First-principles data

| Compound | Space group | Case | Theory | Result |
|---|---|---|---|---|
| Sn2GePb5 | Cmm2 | +1% (001) biaxial strain | PET-OMAD-S (machine-learned potential) | energy relative to the unstrained cell 0.764 meV/atom; mean in-plane stress, positive in tension 0.323 GPa |
| corundum V2O3 | R-3c | -3% biaxial strain in the (10-10) plane | MACE-MPA-0 (machine-learned potential) | energy relative to the unstrained cell 14.35 meV/atom; mean in-plane stress, positive in tension -7.289 GPa |
| AgAlSe2 | P3m1 | -1% biaxial strain in the (0001) plane | DFT (PBEsol) | energy relative to the unstrained cell 1.680 meV/atom; mean in-plane stress, positive in tension -1.277 GPa |
| ordered K0.5Na0.5TlI2 | P2/m | uniaxial strain ε = +3% along [100] | r2SCAN meta-GGA | energy relative to the unstrained cell 1.449 meV/atom; uniaxial stress, positive in tension 0.381 GPa |